GaAl3P3N (Amm2)
functional: BEEF-vdW
remark: without LO-TO splitting
top optical phonon: 587 cm⁻¹

InGa<sub>2</sub>BSb<sub>4</sub> (R3m)
functional: r2SCAN meta-GGA
remark: without LO-TO splitting
top optical phonon: 530 cm⁻¹